Computed values

With DFT (PBE), we obtain for the (0001) surface of Mn3Pt (P63/mmc) (7.9 Å film) (remark: doubtful) a WF of 5.2 eV. With r2SCAN+D3(BJ)-ATM, we obtain for a (10-10) film of Pd$_3$PtTe$_4$ (about 7 Å thick, with Se for the outermost Te) a WF of 5.3 eV. With r2SCAN meta-GGA, we obtain for the (100) surface of IrPdGe (P4/nmm) (3.9 Å film) a WF of 5.0 eV. With DFT (PBEsol), we obtain for a (001) film of HfVGe (about 7 Å thick (on the ordered crystal's own axes), with As for the outermost Ge) a WF of 2.9 eV.